Formula  Space group  Functional  Lowest optical phonon frequency at Γ (imaginary shown as negative) [cm⁻¹]
Ru₂V  Immm  PBEsol  89.78
ZnNaKO₂  C2/c  PBEsol  48.74